Simulation summary

We ran r²SCAN molecular dynamics on the recoil ejection of CH3 from the surface of amorphous SiO2 with 4.1 Si-CH3 per nm² (kick along the outward normal to the group CH3 as a whole, which has 1 C-Si bond to the surface and whose C lies 0.82 Å below the highest atom, 1.45 nm² cell at 0 K, one trajectory after a recoil of 4.993 eV) (remark: a learned potential made the glass) and found that its strongest force attracting the CH₃ species back towards the surface is 3.46 eV/Å, its CH₃ height relative to its initial position at maximum force is 0.600 Å, its ejection angle from the surface normal as the CH₃ clears the surface is 35 °, its in-plane translational energy of CH₃ on leaving the surface is 0.17 eV, its rotational and vibrational kinetic energy of CH₃ on leaving the surface is 0.00 eV and its slab KE as the CH₃ fragment clears the surface is 0.29 eV.

When a surface O atom (bonded to Ga, Zn and In, and to Zr of the adsorbate; 1.7 Å below the adsorbate-free surface's top heavy atom) beside intact adsorbed Zr(NMe2)4 on bare a-InGaZnO₄ (coverage = 0.86/nm2) is calculated with r²SCAN+rVV10 (remark: one small patch, and a learned potential made the glass; partly dissociated, with a bond stretched by over 18%), the d(O–Ga) is 1.94 Å, the d(O–Zn) is 1.98 Å, the d(O–In) is 2.27 Å and the O–Zr bond length to the adsorbate is 2.29 Å.

We ran harmonic transition-state theory on rev-vdW-DF2 on scission of surface-bound Ru(C₂H₄)F₄ into surface-bound RuF₄ and C₂H₄ on Ru(0001) (remark: this method missed its lab check on barriers) and found that its log10 of the forward rate constant in s⁻¹ at 200 °C is 6.8, its log10 of the forward rate constant in s⁻¹ at 300 °C is 7.8, its log10 of the forward rate constant in s⁻¹ at 400 °C is 8.5 and its log10 of the reverse rate constant in s⁻¹ at 300 °C, per site at unit coverages is 4.7.

When interstitial C at the asymmetric 61.9° grain boundary (1 -5 5)/(-7 -1 1) (Σ17) in bcc Mo (site ranked 7 of 64 from the most stable by a learned potential, 0.71 solute atoms per nm²) is calculated with RPBE (remark: not checked against measurements), the segregation energy, E_seg = E(segregated) − E(most stable site in bulk Mo) is -1.38 eV.

When the Hᵢ–Al_Hf complex in monoclinic HfO₂ (P2₁/c, No. 14) (total magnetic moment 1 μB for q = +1 and 0 μB for q = 0) is calculated with HISS (remark: the same atoms are lower as another defect; the host also self-traps holes; such values missed their lab check), the Franck-Condon photoionization energy for hole release from charge +1 is 2.37 eV.